DFT results

Within LDA, trigonal silicon dioxide (SiO2) (space group P-3m1, No. 164) is found to have a computed energy gap of 6.25 eV. As measured, SiO2 (phase not stated) has a band gap of 9.0 eV (indirect).
rhombohedral Na2ZnMnCl6 (space group R3, No. 146) (on the lattice of Na2CdMnCl6) was studied in DD-r2SCANH, where its magnetic moment equals 0.50 μ_B/atom.
orthorhombic BaIn2B2O7 (space group Cmcm, No. 63) was studied in PBEsol, where its formation enthalpy equals -2.24 eV atom⁻¹.
Within r2SCAN, orthorhombic NbRuCoPt (space group Pmmm, No. 47) is found to have a formation enthalpy of -0.35 eV atom⁻¹.